Computed values

compound, space group, system, method, remark, result
2H-aluminum nitride, -, "defect pair of a gallium-on-aluminum substitution and a nitrogen-site vacancy (GaAl–VN), Q = -2, S = 1/2, point group ~Cs", PBEsol on HSE06 geometries, -, N↑ − N↓ summed over all Al atoms 0.65 electrons; N↑ − N↓ summed over all Ga atoms 0.05 electrons; N↑ − N↓ summed over all N atoms 0.30 electrons
HZO (HfZrO4), "Pc, monoclinic", "defect pair of a lanthanum-on-zirconium substitution and an yttrium-on-hafnium substitution (LaZr–YHf), polar orthorhombic phase, Hf and Zr in alternate (001) planes, charge 0, atom: Y with 7 O at 2.20 to 2.34 Å, part of the defect", HSE06 ΔSCF on r2SCAN geometries, "such values missed their lab check, which had only other elements", Y 3d XPS chemical shift vs. Y on the Hf site (q = -1) 0.21 eV